crystal	symmetry	system	theory	remark	result
InAlPSb	R3m, rhombohedral	magnesium replacing indium (Mg_In) (next to 4 Sb), 1 in every 8 substituted	hybrid DFT (HSE06)	-	theoretical gap between filled and empty levels 0.000 eV
Hf2NbC3	I4/mmm	(001) surface, 6.8 Å film	hybrid DFT (HSE06)	-	theoretical band gap 0.00 eV
LaAgCdP2	P3m1	Ni substituting for Ag, 1 in 9	DFT (r2SCAN)	-	substitution energy 0.38 eV
FeCoNi₆B₄	Amm2, orthorhombic	-	PET-OMat-S (machine-learned potential)	-	shear modulus (Hill average) 99.05 GPa; Young's modulus (Hill average) 262.2 GPa; highest zone-centre vibration of the computed cell 538.3 cm⁻¹; energy of mixing from CoNi3B2 and FeNi3B2 in the Fmm2 structure -0.339 meV/atom; Poisson's ratio (Hill average) 0.324; longitudinal speed of sound in a polycrystal 6.863 km/s
Ti2TaW2Mo4	C2/m	(100) surface, 12.7 Å film	r2SCAN+rVV10+SOC	-	theoretical band gap 0.00 eV
Mg₃Au₂Ag₂	C2/m, monoclinic	zinc replacing magnesium (Zn_Mg) (next to 2 Ag, 6 Au and 6 Mg), 1 in every 12 substituted	DFT (r2SCAN)	-	substitution energy 0.65 eV
MnNi3Ga	-	(110) film, about 8 Å thick (on the ordered crystal's own axes), with Au for the outermost Ni	DFT-PBEsol	-	mean distance to the nearest neighbour 2.434 Å; height between the outermost atoms 7.534 Å; distance from a replaced site to the nearest atom of the rest of the film 2.540 Å
Pt₂AgCuAl₄	Pmm2, orthorhombic	-	vdW-DF3-opt2	-	density of states within about 0.4 eV of the Fermi level 0.294 states/eV per atom
MgCu2	P63/mmc	-	AM05	-	density of states within about 0.4 eV of the Fermi level 0.368 states/eV per atom
Sr12AgPt3	R-3	-	SG4	doubtful: it includes the strain energy of another functional's geometry	energy of formation -0.32 eV per atom
BePbZn₆S₈	Cm, monoclinic	neutral beryllium-on-zinc antisite defect (Be_Zn) (site 3 of 6), 32-atom host supercell	hybrid DFT (HSE06)	-	mean outward shift of the defect site's first shell of neighbours -0.177 Å; largest shift of a host atom 0.390 Å
Cu₄Ge₂SeSTe₄	Cm, monoclinic	-	HSE12s	-	density of states within about 0.4 eV of the Fermi level 0.187 states/eV per atom
RuPdO4	Cmmm	-	DFT (r2SCAN)	-	density of states within about 0.2 eV of the Fermi level 0.595 states/eV per atom
CaPb₂SnTe₄	P2/m, monoclinic	gallium replacing tin (Ga_Sn), 1 in every 4 substituted	DFT (r2SCAN)	-	lattice constant a 7.906 Å; lattice constant b 4.537 Å; lattice constant c 7.903 Å; mean distance from the doped site to its 6 nearest neighbours 3.136 Å; change in volume per atom -1.207 %
Y₂GaTe	C2/c, monoclinic	silicon replacing gallium (Si_Ga), 1 in every 10 substituted	SOGGA	doubtful: it includes the strain energy of another functional's geometry	substitution energy -0.53 eV
BaMg₂S₃	Immm, orthorhombic	(010) surface, t_film = 12.9 Å	DFT (r2SCAN)	-	ionization potential 4.93 eV